| crystal | symmetry | theory | result |
|---|---|---|---|
| CaZnMn3Si5O15 | P-1 | r2SCAN+U | elastic tensor component C24 -5.2 GPa; elastic tensor component C25 -0.9 GPa; elastic tensor component C26 6.0 GPa; elastic tensor component C34 11.9 GPa; elastic tensor component C35 10.7 GPa; elastic tensor component C36 -2.5 GPa |
| intermetallic Ir3InAl2 | P4/mmm | r2SCAN meta-GGA | E_f -0.74 eV atom⁻¹ |